Calculated properties

optB88-vdW//rev-vdW-DF2 run on the reaction TiHCl* → TiH* + Cl* on N/Ti-terminated TiN(100) (remark: this method puts whole depositions too far uphill) finished: ΔE of reaction with adsorbates at infinite separation = 1.50 eV
RPBE ΔSCF on r2SCAN+rVV10 geometries run on bare Ru(0001), Cl atom (bonded to 3 Ru of the surface) of reacted SiHCl3 (split into Cl2Si (on Ru), H (on Ru) and Cl (on Ru)), coverage 0.99 per nm² (remark: its lab check passed, but had no case like this; other products may be lower) finished: Cl 2p3/2 core-electron binding energy (CEBE) from E_F on a scale anchored to one measured line = 198.87 eV
HSE06 hybrid DFT run on wurtzite BeO (P63mc), C migration by the interstitial mechanism, path: the lowest for long-range travel, charge -2 (remark: not checked against measurements) finished: migration energy barrier = 1.64 eV
transition-state theory on HSE06-D3(BJ)//r2SCAN+rVV10 run on amorphous Si3N4 with 4.3 NH2 and 4.3 NH per nm², RuO4 adsorbed on a full inhibitor layer of butylamine (bound by BuNH2 → C4H11N*; 1.7 per nm²), less one molecule per cell,, 1.16 nm² cell, gas at 10 Pa (remark: not checked against measurements; a better pose may have been missed; one patch of a glass that a learned potential made; the adsorbed precursor is ionized, so this holds only at about one per cell; the slab has a lower form; with estimated vibrations) finished: lg θ_eq for molecular adsorption at 250 °C, with no reactions considered = -4.6
r2SCAN ΔSCF run on bixbyite In2O3 (Ia-3), Bi on In's site, charge +2, on the In site with 6 O at 2.18 Å, atom: In with 6 O at 2.10 to 2.30 Å, 3.4 Å from the defect (remark: such values missed their lab check, which had only other elements) finished: In 3d binding energy shift with respect to the corresponding site in the pristine bulk = 0.83 eV, In 3d BE shift referenced to the mean over In sites in the pristine host = 0.85 eV, initial-state In 3d binding-energy shift with respect to the corresponding site in the pristine crystal = 0.85 eV, screening contribution to the In 3d binding-energy shift with respect to the corresponding site in the pristine crystal = -0.02 eV
HSE06 + Boltzmann transport with a constant mean free path run on antiperovskite Ni3InN, r2SCAN-optimized geometry (remark: not checked against measurements) finished: transverse orbital magnetoresistance Δρ/ρ at Bλ = 100 T nm (averaged over three axes) = 0.86 %, transverse orbital magnetoresistance Δρ/ρ at Bλ = 1000 T nm (averaged over three axes) = 54 %, longitudinal orbital MR ratio [ρ(B) − ρ(0)]/ρ(0) at Bℓ = 100 T nm, three-axis mean = 0.32 %, longitudinal orbital MR ratio [ρ(B) − ρ(0)]/ρ(0) at Bℓ = 1000 T nm, three-axis mean = 5.1 %
r2SCAN-D4/SMD//B3LYP-D4 run on the aqueous cleavage of the Si-Ge bond of SiH2(GeH3)-GeH3 (a cluster model of SiGe) by OH⁻, 3 further explicit waters, etchant at 1 mol/L, associative path (remark: this method missed its lab check; the change with temperature is unreliable; ωB97M-V's barriers for Ge and SiGe are far above those from measured etch rates) finished: common logarithm of the transition-state theory (TST) rate per bond per second in 1 molar etchant at 80 °C = 3.7
transition-state theory on r2SCAN+rVV10 with PBEsol's prefactor run on isolated Cu adatom on a pseudomorphic Ru monolayer on Rh(111) (remark: not checked against measurements; the program warned about an electronic state; the slab's magnetism may be an artefact; the added element's arrangement is assumed; only a scale, as the barrier is under 3 kT) finished: k_hop per path along the easiest direction (T = 250 °C) = 1.5e+11 s⁻¹, k_hop per path along the easiest direction (T = 400 °C) = 2.7e+11 s⁻¹
a mean-field microkinetic model on RPBE//rev-vdW-DF2 (worse than guessing on published processes) run on two-step (AB) thermal ALD of Mo on single-crystal Mo(110), A = Mo(C6H6)(CO)3, B = O2, doses: 10 Pa for 2 s then 100 Pa for 10 s, with 5 s purges (remark: this model missed its lab check; the model has no sink for the precursor's carbon, so any that stays limits growth; saturation is unsure, as dense layers rebuild the surface; unlimited, CVD-like growth from an endless supply of gas, with solid Mo2C favoured) finished: net Mo GPC at 200 °C = 100 atoms/nm²
r2SCAN+rVV10 run on Si(100)-(2×1), with one NH2 and one H on each dimer, and every NH2 on the same side of the row, band of the symmetric N-H stretch of NH2 bonded to Si (4 modes per cell) at the reacting site before the step N-H* + MoO2Cl2 → N-MoO2Cl* + HCl, 1.2 nm² cell finished: mean bond distance of the stretching bonds = 1.014 Å, Cartesian interatomic force constant along the bond = 41.3 eV/Å²
B3LYP-D4/C-PCM run on the intermediate in the aqueous cleavage of the Si-O bond of Si(OH)2F-OSi(OH)3 (a cluster model of SiO2) by H2PO4⁻, 3 further explicit waters, etchant at 1 mol/L, associative path; at this point: adduct finished: Si-O bond distance (bond to the leaving group) = 1.655 Å
r2SCAN meta-GGA run on C interstitial at SiO2/4H-SiC interfaces on the two polar faces, 0.7 Å into the 4H-SiC from interface 2, the C face, (000-1), of 4H-SiC against SiO2, bonded to 1 C + 3 Si at charge +2, bonded to 1 C + 1 H + 2 Si at charge -2 (remark: one site in one model; the same calculation in HSE06 missed its lab check) finished: Fermi level above the 4H-SiC VBM at which charge states +2 and +1 have equal formation energy = 0.12 eV, Fermi level above the 4H-SiC VBM at which charge states +1 and 0 have equal formation energy = 0.82 eV
HSE06 hybrid DFT run on silicon dangling bond backed by one germanium, one oxygen and one silicon atom near the interface of HfO2/SiO2 on Si0.75Ge0.25(001) strained to the silicon lattice, 0.6 Å into the Si0.75Ge0.25 from interface 1, the upper (001) face of Si0.75Ge0.25 against SiO2, total charge 0, reaction: Si-H + H′2 → Si-H′ + HH′ (remark: one path at one site in one model; an end point may not be fully relaxed; this method missed its lab check) finished: E_IS − [E(neutral passivated site) + E(H2, gas)] = 0.56 eV, final-state energy relative to the isolated neutral passivated site and gas-phase H2 = 0.31 eV
ωB97M-V//PBE0-D3(BJ) run on gas-phase reaction TaEt2 → TaEt + Et finished: bond dissociation enthalpy (BDE) at 298 K = 299.9 kJ mol⁻¹, Gibbs free energy of reaction at 298 K and 1 bar = 243 kJ mol⁻¹, Gibbs free energy of reaction at 500 K and 1 bar = 204 kJ mol⁻¹, Gibbs free energy of reaction at 700 K and 1 bar = 165 kJ mol⁻¹
r2SCAN+rVV10 run on α-cristobalite SiO2(101) surface with 4.9 single silanol groups per nm², band of the symmetric Ru-C stretch of CH bonded to two C and Ru (one mode per cell) at the reacting site after the step O-H* + Ru(EtCp)(dmpd) → O-Ru(EtCp)* + Hdmpd (dmpd = 2,4-dimethylpentadienyl), simulation cell of 1.6 nm² (remark: the product may have lower forms) finished: mean bond distance of the stretching bonds = 2.106 Å, Cartesian interatomic force constant along the bond = 9.0 eV/Å²
ωB97M-V//ωB97X-D3(BJ) run on gaseous GeO, name: germanium monoxide finished: cation relaxation energy (E_relaxed − E_neutral geometry) = -0.35 eV, energy of the relaxed anion relative to the anion at the neutral geometry = -0.07 eV